Calculated properties

Within r2SCAN with spin–orbit coupling, hole transport in Lu1 Nb1 O4 (P2/c) is found to have a Seebeck coefficient at 600 K (doping 1e+18 per cm³) of 754 μV/K, a Seebeck coefficient at 600 K (doping 1e+19 per cm³) of 556 μV/K, a Seebeck coefficient at 600 K (doping 1e+20 per cm³) of 361 μV/K and a Seebeck coefficient at 600 K (doping 1e+21 per cm³) of 190 μV/K. Within r2SCAN with spin–orbit coupling, n-type carriers in scheelite-type CaWO₄ is found to have a Seebeck coefficient at 600 K (doping 1e+18 per cm³) of -777 μV/K, a Seebeck coefficient at 600 K (doping 1e+19 per cm³) of -579 μV/K, a Seebeck coefficient at 600 K (doping 1e+20 per cm³) of -382 μV/K and a Seebeck coefficient at 600 K (doping 1e+21 per cm³) of -195 μV/K. Hole transport in Al1 Hf2 Pt2 Sb1 (I4̄2d) was studied in HSE06 with spin–orbit coupling, where its Seebeck coefficient at 600 K (doping 1e+18 per cm³) equals 657 μV/K, its Seebeck coefficient at 600 K (doping 1e+19 per cm³) equals 459 μV/K, its Seebeck coefficient at 600 K (doping 1e+20 per cm³) equals 264 μV/K and its Seebeck coefficient at 600 K (doping 1e+21 per cm³) equals 94 μV/K. Hole transport in N3 Sr2 Ta1 (C2/c) was studied in HSE06 with spin–orbit coupling, where its Seebeck coefficient at 600 K (doping 1e+18 per cm³) equals 745 μV/K, its Seebeck coefficient at 600 K (doping 1e+19 per cm³) equals 547 μV/K, its Seebeck coefficient at 600 K (doping 1e+20 per cm³) equals 349 μV/K and its Seebeck coefficient at 600 K (doping 1e+21 per cm³) equals 157 μV/K. Within HSE06 with spin–orbit coupling, hole transport in ordered CuAlTe₀.₅Se₁.₅ (C2) is found to have a Seebeck coefficient at 600 K (doping 1e+18 per cm³) of 625 μV/K, a Seebeck coefficient at 600 K (doping 1e+19 per cm³) of 429 μV/K, a Seebeck coefficient at 600 K (doping 1e+20 per cm³) of 250 μV/K and a Seebeck coefficient at 600 K (doping 1e+21 per cm³) of 120 μV/K. Hole transport in ordered Ge₀.₂₅Si₀.₇₅O₂ (P3₂21) was studied in r2SCAN with spin–orbit coupling (remark: The holes are so heavy that they may hop rather than move in bands, which the calculation assumes), where its Seebeck coefficient at 600 K (doping 1e+18 per cm³) equals 857 μV/K, its Seebeck coefficient at 600 K (doping 1e+19 per cm³) equals 658 μV/K, its Seebeck coefficient at 600 K (doping 1e+20 per cm³) equals 460 μV/K and its Seebeck coefficient at 600 K (doping 1e+21 per cm³) equals 263 μV/K. Within HSE06 with spin–orbit coupling, hole transport in anti-K2NiF4-type Ba₄Sb₂O is found to have a Seebeck coefficient at 600 K (doping 1e+18 per cm³) of 492 μV/K, a Seebeck coefficient at 600 K (doping 1e+19 per cm³) of 297 μV/K, a Seebeck coefficient at 600 K (doping 1e+20 per cm³) of 127 μV/K and a Seebeck coefficient at 600 K (doping 1e+21 per cm³) of 52 μV/K. N-type carriers in P2 Pd1 Si3 (P1) was studied in r2SCAN with spin–orbit coupling (remark: The undoped crystal's own electrons and holes change the coefficient by 10 μV/K or more up to 10¹⁸ per cm³ at 300 K, up to 10¹⁹ at 600 K and up to 10²⁰ at 900 K, and the second set's often at heavier doping and lower temperature too. Those values hang on the gap, and on giving electrons and holes the same relaxation time. r2SCAN usually makes a gap too narrow. HSE06 gives these bands a gap of 0.35 eV), where its Seebeck coefficient at 600 K (doping 1e+18 per cm³) equals -27 μV/K, its Seebeck coefficient at 600 K (doping 1e+19 per cm³) equals -113 μV/K and its Seebeck coefficient at 600 K (doping 1e+20 per cm³) equals -104 μV/K. Hole transport in CrB-type VB was studied in HSE06 with spin–orbit coupling, where its Seebeck coefficient at 600 K (doping 1e+18 per cm³) equals -31 μV/K, its Seebeck coefficient at 600 K (doping 1e+19 per cm³) equals -31 μV/K, its Seebeck coefficient at 600 K (doping 1e+20 per cm³) equals -31 μV/K and its Seebeck coefficient at 600 K (doping 1e+21 per cm³) equals -32 μV/K. Within r2SCAN with spin–orbit coupling, hole transport in Nd1 S2 Tl1 (R3̄m) is found to have a Seebeck coefficient at 600 K (doping 1e+18 per cm³) of 459 μV/K, a Seebeck coefficient at 600 K (doping 1e+19 per cm³) of 266 μV/K and a Seebeck coefficient at 600 K (doping 1e+20 per cm³) of 106 μV/K. Within r2SCAN with spin–orbit coupling, hole transport in wurtzite AlSb (remark: The undoped crystal's own electrons and holes change the coefficient by 10 μV/K or more up to 10¹⁸ per cm³ at 900 K, and the second set's often at heavier doping and lower temperature too. Those values hang on the gap, and on giving electrons and holes the same relaxation time. r2SCAN usually makes a gap too narrow. HSE06 gives these bands a gap of 1.42 eV) is found to have a Seebeck coefficient at 600 K (doping 1e+18 per cm³) of 494 μV/K, a Seebeck coefficient at 600 K (doping 1e+19 per cm³) of 304 μV/K, a Seebeck coefficient at 600 K (doping 1e+20 per cm³) of 150 μV/K and a Seebeck coefficient at 600 K (doping 1e+21 per cm³) of 48 μV/K. Hole transport in Ir1 O6 Y3 (R3̄) was studied in r2SCAN with spin–orbit coupling (remark: The holes are so heavy that they may hop rather than move in bands, which the calculation assumes), where its Seebeck coefficient at 600 K (doping 1e+18 per cm³) equals 766 μV/K, its Seebeck coefficient at 600 K (doping 1e+19 per cm³) equals 568 μV/K, its Seebeck coefficient at 600 K (doping 1e+20 per cm³) equals 368 μV/K and its Seebeck coefficient at 600 K (doping 1e+21 per cm³) equals 159 μV/K.